Computed values

GGA-PBEsol gives a (221)-oriented surface of Al₂GaZr [P4/mmm] a surface energy of 1.3 J/m2.
r2SCAN+rVV10 gives a (101)-oriented surface of ordered Sr₀.₅Ca₀.₅HfO₃ [P4₂mc] a surface energy of 1.7 J/m2.
r2SCAN meta-GGA predicts that a (001)-oriented surface of Al₂Ru₂Ca₂B [C2/m] has a surface energy of 0.7 J/m2.
r2SCAN meta-GGA gives the (100) surface of Nb5Se2S2 [P42/n] a surface energy of 0.8 J/m2.
r2SCAN meta-GGA predicts that the (230) surface of LiZn2GaO4 [Pmn21] has a surface energy of 1.1 J/m2.
r2SCAN meta-GGA gives the (100) surface of Hf3GeO8 [I-42m] a surface energy of 1.7 J/m2.
r2SCAN+rVV10 gives a (0001)-oriented surface of AlSCl [P-3m1] a surface energy of 0.1 J/m2.
r2SCAN meta-GGA gives a (10-10)-oriented surface of Ga₄BaO₇ [P6₃/m] a surface energy of 1.1 J/m2.
r2SCAN meta-GGA gives a (0001)-oriented surface of Au₂Ta₃C₂ [R-3m] a surface energy of 1.1 J/m2.
r2SCAN meta-GGA gives a (01-1)-oriented surface of Ta₄Bi₁₀AgLaO₂₈ [P1] a surface energy of 0.7 J/m2.
r2SCAN+rVV10 gives a (001)-oriented surface of brannerite-type magnesium metavanadate [C2/m] a surface energy of 0.8 J/m2.
r2SCAN meta-GGA gives a (101)-oriented surface of GaCo₂Ta₂As [I-42d] (no spin) a surface energy of 2.7 J/m2.